Calculated properties

At the r2SCAN meta-GGA level, a Zn atom (bonded to 4 O; 3.29 Å from the defect) at an O vacancy holding two H (charge +2; as one H on metal and a hydroxyl; the missing O was bonded to 1 Ga and 2 Zn; nearest metals Ga at 2.1 Å, Zn at 2.2 Å, Zn at 2.5 Å, Zn at 3.3 Å and Ga at 3.9 Å) in low-density a-InGaZnO₄ (ρ = 5.53 g/cm³) (remark: not checked against measurements; a learned potential made the glass; without the cell's charged background, about 0.2 eV higher per unit of positive charge; with the core hole its sign may differ) shows an initial-state chemical shift of the Zn 1s binding energy from its mean in the defect-free film of -0.21 eV and an initial-state Zn 1s core-level binding energy shift relative to the same atom in the defect-free structure of 0.19 eV.
According to HSE06-D3(BJ)//r2SCAN+rVV10, the reaction O-H* + Ru(tmm)(CO)3 → O-Ru(CO)3(tmm·H)* (Ru(tmm)(CO)3 = tricarbonyl(trimethylenemethane)ruthenium) at a full inhibitor layer of (dimethylamino)trimethylsilane (bound by SiMe3(NMe2) + H* → SiC3H9* + C2H7N; 2.8 per nm²) on non-crystalline SiO₂ with 4.1 surface OH groups per square nanometer (1.45 nm² cell) (remark: not checked against measurements; an unconfirmed saddle; one patch of a glass that a learned potential made; the slab has a lower form) has a saddle-point energy relative to the isolated reactants of 2.55 eV, a barrier height measured from the adsorbed state of 3.12 eV and a TS energy on the inhibited surface relative to that on the uninhibited surface, each at its best site of 2.43 eV.
According to ωB97X-D3(BJ), gaseous GaCl2(OSiH3)⁺ (doublet, cation of: dichloro(siloxo)gallium) has a shortest Ga–Cl bond length (central atom to ligand) of 2.051 Å, a longest Ga–Cl distance from the central atom to a ligand of 2.227 Å, a Ga–O separation of 1.769 Å, a Cl–Ga–Cl angle of 123 degrees, a Cl-Ga-O bond angle (min.) of 101 degrees and a largest Cl–Ga–O bond angle of 136 degrees.
At the DD-r2SCAN level, titanium at an interstitial site in monoclinic HfO₂ in #14 (net spin 0 μB at charge 0 and 1 μB at charge -1) (remark: the spin is unsure; a lower electronic state was found; such values missed their lab check) shows a vertical electron photoionization energy of the defect in charge state -1 of 1.85 eV.
According to r2SCAN-D4//ωB97X-D3(BJ), the gas-phase dissociative electron attachment e⁻ + ZrCpMe → ZrMe⁻ + Cp (remark: not checked against measurements) has a thermochemical onset at 0 K of 3.78 eV.
At the PBEsol on HSE06 geometries level, a silicon-site vacancy complexed with oxygen substituting for carbon in 4H-SiC (4H polytype, charge 0, spin 1, on the hexagonal site of C and the quasi-cubic site of Si, about Cs symmetry, nucleus: Si with 4 C at 1.82 to 1.90 Å, 1.82 Å from the atom with the most spin, mean of 2 alike, the higher in isotropic coupling's size of 2 such) shows a spin density integrated over the atom's Voronoi cell of 0.007 electrons.
According to B3LYP-D4/C-PCM, Si–N bond cleavage in the silicon nitride cluster model SiF₃-N(SiH₃)₂ by HF with acetic acid in aqueous solution (3 further explicit waters, etchant at 1 mol/L, its parts already together, associative path) (remark: this method missed its lab check; ωB97M-V's Si-N barriers are far below those from measured etch rates) has a Gibbs free energy increase at 25 °C between the two points that define the ωB97M-V barrier of 36.2 kJ/mol.
At the HSE06 hybrid DFT level, ruthenium at an interstitial site in wurtzite BeO in #186 (remark: a lower state may be missing; this method missed its lab check on levels) shows a PL FWHM (300 K, hole capture, initial charge +1) of 0.98 eV.
According to HSE06 (relaxed in HSE06), a peroxide defect (q = +2) formed by hole self-trapping in amorphous In-Ga oxide with In:Ga = 1:2 (on atoms within a few Å of an O site at the top of the valence band, originally bonded to Ga at 1.85 Å, Ga at 1.89 Å, Ga at 1.92 Å) (remark: a learned potential made the glass; not checked against measurements, and a related check on crystals missed; one site in one model) has an effective U parameter (correlation energy) of -0.86 eV.
At the PBEsol + dilute-defect thermodynamics level, NiSi in #62 (0.2 at.% excess Si) (remark: the same calculation in r2SCAN missed its lab check on diffusion in compounds) shows an effective activation energy for diffusion via Si vacancies along the b axis at 300 °C (formation + migration) of 3.73 eV, an Ea = E_f + Em for diffusion along [010] mediated by Ni antisite-vacancy pairs at 300 °C, effective value of 7.65 eV, an effective diffusion activation energy parallel to b at 300 °C, divacancy mechanism, including formation and migration terms of 3.35 eV, an effective Arrhenius activation energy at 300 °C for interstitial diffusion of Ni along [010], defect formation included of 4.48 eV and an effective Arrhenius activation energy at 300 °C for interstitial diffusion of Si along [010], defect formation included of 2.81 eV.
According to LAK + Landauer transport, the CsCl-type NiAl Σ3 (111)[1-10] symmetric tilt boundary with Si replacing Al (7.04 solute atoms per nm²) (remark: the same calculation in r2SCAN missed its lab check on pure metals' clean boundaries; may not be converged) has an impurity-induced excess boundary resistance (resistance × area) of 0.201 fΩ m², an area-specific resistance of 0.919 fΩ m², a ⟨R⟩, average electron reflection probability of 49.8 % and a specific Landauer conductance (per unit area) of 0.5414 ×10¹⁵ S/m².
At the transition-state theory on r2SCAN+rVV10 level, one CO molecule in amorphous phase of Si₄O₅N₂ (at one cell's bottleneck, in a ring of 7 Si, 3 N and 4 O atoms, centred 2.12 Å from the nearest atom of the undisturbed glass, closest contact C to O 2.42 Å) (remark: not checked against measurements; a learned potential made the glass; for the intact gas, which may also react with the glass; uncertain by an order of magnitude or more; a real film may be far more permeable) shows a common logarithm of that cell's permeation coefficient in mol/(m s Pa) for a dilute gas at 25 °C of -50.7, a common logarithm of that cell's permeation coefficient in mol/(m s Pa) for a dilute gas at 200 °C of -37.8, a common logarithm of that cell's permeation coefficient in mol/(m s Pa) for a dilute gas at 400 °C of -31.3 and a common logarithm of that cell's permeation coefficient in mol/(m s Pa) for a dilute gas at 900 °C of -24.5.
At the DFT (PBEsol) level, monolayer WSe₂ with an adsorbed Mo_4 cluster (unreacted with the surface) (remark: the same calculation in r2SCAN+rVV10 missed its lab check; rests on an intact structure that is metastable against reacting with the surface) shows an energy of the heaped or upright form less the flat-lying form of -0.50 eV.
At the LAK on r2SCAN geometries level, an O atom (neighbours Ga at 1.84 Å (which has 5 O), Ga at 2.09 Å (6 O), In at 2.20 Å (5 O), Ga at 2.25 Å (4 O); 2.43 Å from the defect) at an O vacancy (charge 0; the missing O was bonded to 3 Ga; nearest metals Ga at 1.5 Å, Ga at 1.7 Å, Ga at 2.3 Å, Ga at 3.1 Å and Zn at 3.1 Å) in amorphous In-Ga-Zn oxide (In:Ga:Zn = 1:4:1) (remark: such values missed their lab check; a learned potential made the glass) shows a NQCC C_Q for ¹⁷O of 2.50 MHz and an EFG asymmetry parameter η of 0.21.
At the r2SCAN meta-GGA level, W at the (21-31) TB in hcp Ru (one solute atom per 0.93 nm²) (remark: not checked against measurements; the host has moments that may be an artifact) shows a surface binding energy of the solute relative to a substitutional site in bulk Ru, negative for binding, at the most stable site on either fracture surface of -0.34 eV.
At the RPBE//rev-vdW-DF2 level, the reaction Ni(CH3CH(CH3)NCHCNCH(CH3)CH3)(iPr-dad)* → Ni(iPr-dad)* + CH3CH(CH3)NCHCNCH(CH3)CH3* on Si-terminated NiSi2(111) (iPr-dad: 1,4-diisopropyl-1,4-diazabutadiene) shows a transition-state energy relative to the adsorbed reactant of 1.19 eV.
According to a mean-field microkinetic model on r2SCAN+rVV10//rev-vdW-DF2 (worse than guessing on published processes), thermal ALD of Mo₃Si on Si-terminated Mo₃Si(110) using MoO₂Cl₂ and then SiH₃N(CH₃)₂ (doses: 10 Pa for 2 s then 100 Pa for 10 s, with 5 s purges) (remark: this model missed its lab check; some by-products' volatility is assumed; saturation is unsure, as dense layers rebuild the surface; no growth of Mo3Si, with solid SiO2 favoured; that may be false, as this functional puts deposition too far uphill) has a net GPC (Mo, 300 °C) of 0.00 atoms/nm², a net GPC (Si, 300 °C) of 0.00 atoms/nm², a net GPC (Mo, 400 °C) of 0.00 atoms/nm² and a net GPC (Si, 400 °C) of 0.00 atoms/nm².
According to ωB97M-V//r2SCAN+rVV10, hydroxylated wurtzite ZnO(10-10) with 3.0 terminal OH, 3.0 bridging OH and 3.0 H₂O per nm², with C₂H₆ adsorbed (coverage 0.75 per nm², intact) (remark: not checked against measurements) has an adsorption energy (negative if bound) of -0.30 eV.
According to r2SCAN-D4//ωB97X-D3(BJ), gaseous GaS (name: gallium monosulfide) (remark: not checked against measurements) has a vertical ionization potential of 9.38 eV, an adiabatic IE of 9.20 eV, an EA (vertical) of 2.63 eV and a vertical photodetachment energy of the anion of 2.68 eV.
According to HSE06 hybrid DFT, Y2Rh3Ge in R-3m (remark: not checked against measurements) has an areal ballistic conductance for transport normal to the (0001) plane of 0.742 ×10¹⁵ S/m², an areal ballistic conductance for transport normal to the (10-10) plane of 0.425 ×10¹⁵ S/m², an areal ballistic conductance for transport normal to the (11-20) plane of 0.413 ×10¹⁵ S/m², an areal ballistic conductance for transport normal to the (10-11) plane of 0.482 ×10¹⁵ S/m² and an average Sharvin conductance per unit area over all plane orientations of 0.542 ×10¹⁵ S/m².
According to r2SCAN+rVV10, neopentane adsorbed on bare Cu(111) (coverage 1.14 per nm², intact) has a net charge of the adsorbed species by Bader partitioning of -0.02 e and a work function change upon adsorption of -0.52 eV.
According to RPBE + dilute-defect thermodynamics, a ruthenium antisite on the aluminum site in Ru₂Al₃ in #139 (site of multiplicity 4 and symmetry 4mm) (remark: not checked against measurements; uses lower magnetic states in which it wasn't relaxed) has an Arrhenius formation energy at 300 °C at exact stoichiometry of 1.80 eV, an apparent defect formation energy at 300 °C, 0.2 at.% excess Al of 3.57 eV and an apparent defect formation energy at 300 °C, 0.2 at.% excess Ru of 0.01 eV.
According to ωB97M-V//ωB97X-D3(BJ), the gas-phase dissociative electron attachment e⁻ + SnHMe2 → SnMe2 + H⁻ (remark: not checked against measurements) has a thermochemical onset at 0 K of 1.19 eV.
At the r2SCAN on r2SCAN+rVV10 geometries level, reacted SiMe3(OMe) (split into C3H9Si (on O) and CH3O (on Mo)) on Mo(110) surface with a 1/2 ML (2×1) oxygen overlayer in threefold sites (coverage 0.89 per nm²) (remark: other products may be lower) shows a work function of the adsorbate-covered surface of 3.99 eV.